First-principles data

According to MACE-MPA-0 (machine-learned potential), the (100) surface of PuPt2Si2 in P4/nmm (4.2 Å film) (remark: not the ground state) has an E$_{surf}$ of 1.21 J/m².